Computed values

crystal	system	theory	remark	N_contacts/A for H(film)–Ti(electrode) [per nm²]	minimum H(film)–Ti(electrode) interatomic distance d_min [angstrom]	mean contact distance d(H_film–Ti_electrode) [angstrom]	N_contacts/A for Hf(film)–Ti(electrode) [per nm²]	minimum Hf(film)–Ti(electrode) interatomic distance d_min [angstrom]	mean contact distance d(Hf_film–Ti_electrode) [angstrom]
a shorted capacitor of polar (Pca21) Hf0.5Zr0.5O2 (001) between N-ended TiN(111) electrodes	8 cation planes thick, ordered alloy, rock-salt TiN strained to fit the film, abrupt single-domain model, polarization counted from cubic fluorite, with 1/2 O added and 1/2 H added for each outermost cation at its top interface, polarized away from the top interface, at the interface that the polarization points away from	r²SCAN+rVV10	not checked against measurements; an electrode reconstructed; the film reconstructed here	1.3	2.21	2.21	7.6	3.13	3.29